Compound, Space group, Case, Functional, Remark, Result
trigonal NbSn4S6Se4, P3m1, "Bi incorporated on the Se sublattice (Bi_Se) (site 3 of 4), 1 in every 12 substituted", rev-vdW-DF2, "doubtful: the cells may differ in a second way, such as a distortion that only some of them made, so their differences needn't come from the stated change", density of states within about 0.4 eV of the Fermi level 0.213 states/eV per atom
trigonal HfMoN2 (hafnium molybdenum nitride), P312, -, LDA, -, density of states within about 0.4 eV of the Fermi level 0.331 states/eV per atom
tetragonal dimanganese boride (Mn2B), I4/mcm, "S incorporated on the B sublattice (S_B), 1 in every 8 substituted", r2SCAN, -, density of states within about 0.4 eV of the Fermi level 1.033 states/eV per atom
orthorhombic CaNb3O6 (calcium niobium oxide), Immm, "Cl incorporated on the O sublattice (Cl_O) (site 3 of 3), 1 in every 24 substituted", mBEEF, -, density of states within about 0.4 eV of the Fermi level 0.292 states/eV per atom
orthorhombic Hf3TaSiGe, Aem2, -, HSE06, -, density of states within about 0.4 eV of the Fermi level 0.327 states/eV per atom
Au2In3Sb, P-4m2, "Ga substituting for Au, 1 in 8", r2SCAN, -, density of states within about 0.4 eV of the Fermi level 0.354 states/eV per atom
trigonal NbW3S6Te2, P3m1, "I incorporated on the S sublattice (I_S) (site 2 of 6), 1 in every 18 substituted", HSE06+D3(BJ), -, density of states within about 0.4 eV of the Fermi level 0.132 states/eV per atom
monoclinic IrNi7GeSi7, Pm, -, r2SCAN+rVV10, -, density of states within about 0.4 eV of the Fermi level 0.262 states/eV per atom
rhombohedral intermetallic BaRh2Zn, R3m, -, r2SCAN+SOC, -, density of states within about 0.4 eV of the Fermi level 0.808 states/eV per atom
tetragonal YCu4P2 (yttrium copper phosphide), P42/mnm, -, HSE06, -, density of states within about 0.4 eV of the Fermi level 0.214 states/eV per atom
rhombohedral intermetallic Ta7Cr6, R-3m, -, r2SCAN, -, density of states within about 0.4 eV of the Fermi level 0.757 states/eV per atom
cubic BaIrP (barium iridium phosphide), P213, "S incorporated on the P sublattice (S_P), 1 in every 8 substituted", HSE06, -, density of states within about 0.4 eV of the Fermi level 0.193 states/eV per atom
tetragonal Sc5CSe4, I4/m, -, GAM, -, density of states within about 0.4 eV of the Fermi level 0.487 states/eV per atom
HfRhNi4, F-43m, -, r2SCAN, -, density of states within about 0.4 eV of the Fermi level 1.254 states/eV per atom
rhombohedral YZrPSe, R3m, "neutral vacant P site (Va_P), periodic cell with 28 atoms", v2-sregTM, -, density of states within about 0.4 eV of the Fermi level 0.485 states/eV per atom
Mo2AlC, R3m, "Mn substituting for Mo (site 2 of 2), 1 in 14", HSE06, -, density of states within about 0.4 eV of the Fermi level 0.371 states/eV per atom; spin polarisation near the Fermi level -4.36 %; net spin moment of the cell 4.49 μB; largest spin moment on one atom 3.789 μB
CaTiNbIr2, I-4m2, "Hf substituting for Ca, 1 in 5", r2SCAN, -, density of states within about 0.4 eV of the Fermi level 0.615 states/eV per atom
orthorhombic intermetallic FeAl6, Cmcm, "Ta incorporated on the Al sublattice (Ta_Al) (site 2 of 3), 1 in every 24 substituted", r2SCAN+rVV10, -, density of states within about 0.4 eV of the Fermi level 0.333 states/eV per atom
CuAl2Se4, P-42m, "neutral Al vacancy, 28-atom cell", MS-PBEl, "doubtful: the average over energy may be far from the value at the Fermi level itself, and can even change the other way", density of states within about 0.4 eV of the Fermi level 0.433 states/eV per atom
triclinic intermetallic LaNiCu11, P-1, -, r2SCAN+rVV10, -, density of states within about 0.4 eV of the Fermi level 0.355 states/eV per atom
trigonal Mg3Y3IrAgCu, P3, -, r2SCAN, -, density of states within about 0.4 eV of the Fermi level 0.723 states/eV per atom
tetragonal intermetallic HfRh6Sn, P4/mmm, -, HSE06, -, density of states within about 0.4 eV of the Fermi level 0.490 states/eV per atom
monoclinic Ba3Ga2Si4 (barium gallium silicide), C2/m, "Sn incorporated on the Ga sublattice (Sn_Ga), 1 in every 6 substituted", PBEsol, -, density of states within about 0.4 eV of the Fermi level 0.434 states/eV per atom
HfIr4Al3, P4/mmm, "neutral Al-on-Hf antisite, 32-atom cell", r2SCAN+SOC, -, density of states within about 0.4 eV of the Fermi level 0.264 states/eV per atom
Ni3AuC, Pm-3m, -, r2SCAN, -, density of states within about 0.4 eV of the Fermi level 0.840 states/eV per atom; spin polarisation near the Fermi level -16.35 %; largest spin moment on one atom 0.280 μB
triclinic SnGe (tin germanide), P-1, "Sb incorporated on the Sn sublattice (Sb_Sn) (site 2 of 3), 1 in every 12 substituted", r2SCAN+SOC, -, density of states within about 0.4 eV of the Fermi level 0.169 states/eV per atom
Ti5Al2CN2, R-3m, "Zr substituting for Ti (next to 6 N), 1 in 20", PBEsol, -, density of states within about 0.4 eV of the Fermi level 0.435 states/eV per atom
orthorhombic ZrCu2Si2 (zirconium copper silicide), Fmmm, -, optPBE-vdW, -, density of states within about 0.4 eV of the Fermi level 0.276 states/eV per atom
Cr3Ge, Pm-3n, "As substituting for Ge, 1 in 8", HSE06, -, density of states within about 0.4 eV of the Fermi level 0.515 states/eV per atom
monoclinic intermetallic Sc2Pd3Au4, C2/m, -, HSE06, -, density of states within about 0.4 eV of the Fermi level 0.368 states/eV per atom
tetragonal Ba2Nb5O9 (barium niobium oxide), P4/mmm, -, HSE06, -, density of states within about 0.4 eV of the Fermi level 0.118 states/eV per atom
orthorhombic Sc4Sb3Se, Pmm2, "neutral vacant Se site (Va_Se), periodic cell with 32 atoms", HISS, -, density of states within about 0.4 eV of the Fermi level 0.322 states/eV per atom